With HSE06, we obtain for cubic spinel zinc indate (remark: or more) a least vertical distance from the electrons' band to the next, near its edge, in HSE06 of 3 eV.
With HSE06, we obtain for rhombohedral TlZnGaO4 (#160) (remark: or more) a least vertical distance from the electrons' band to the next, near its edge, in HSE06 of 3 eV.
Calculations on zinc blende indium arsenide (#216) with HSE06 (remark: or more) yield a least vertical distance from the electrons' band to the next, near its edge, in HSE06 of 3 eV.
Calculations on cubic aluminum nitride (#216) (carriers: electrons) with HSE06 (remark: or more) yield a least vertical distance from the electrons' band to the next, near its edge, in HSE06 of 3 eV and a least vertical distance from the electrons' band to the next, near its edge, in HSE06, up to 5 eV of 5.00 eV.
Calculations on ilmenite-type zinc metagermanate with HSE06 (remark: or more) yield a least vertical distance from the electrons' band to the next, near its edge, in HSE06 of 3 eV.
Calculations on AgCd3Cl8 (C2/m) with HSE06 (remark: or more, without spin-orbit coupling) yield a least vertical distance from the electrons' band to the next, near its edge, in HSE06 of 3 eV.